First-principles data

Q: What does rVV10 give for PbH3Br (space group #36) (at a pressure of 7.5 GPa)?
A: The m_e* is 0.24 m0.

Q: What does PBE+U give for SrFeVF7 (space group #5)?
A: The largest atomic spin magnetic moment is 3.780 Bohr magnetons.

Task: estimate the PBEsol result for SrSn2NiF8 (space group #10).
Answer: atomic volume 16.6 A^3/atom

Task: estimate the PBEsol result for MnCdNi2 (space group #139).
Answer: K_0 155 GPa

Task: estimate the vdW-DF2 result for In3P2Sb (space group #139).
Answer: mean density of states in a window of roughly ±0.2 eV centred on E_F 0.732 states/eV per atom

Q: What does PET-MAD-S 1.6 (machine-learned potential) give for Cd3Mg4SSe6 (space group #8)?
A: The K_0 is 49 GPa.

Task: estimate the HSE06 result for Mg2Al (space group #15).
Answer: mean density of states in a window of roughly ±0.2 eV centred on E_F 0.378 states/eV per atom

Q: What does r2SCAN give for Y2HfZrRh12 (space group #139)?
A: The formation enthalpy is -0.65 eV/atom.